amorphous InGaZnO4 (a-InGaZnO4), O atom (neighbours Zn at 1.89 Å (which has 4 O), In at 2.14 Å (6 O), Zn at 2.20 Å (5 O), In at 2.21 Å (6 O)), quenched sample no. 3, free of defects by r2SCAN ΔSCF (remark: not checked against measurements; a learned potential made the glass) -> core-electron binding energy shift ΔCEBE of O 1s from the O mean in the defect-free film -0.68 eV